Calculations on a film with its surfaces parallel to the (110) planes of ruthenium aluminide (about 11 Å thick, with silicon in place of the outermost aluminum) with DFT (PBE) yield an electron work function of 4.8 eV.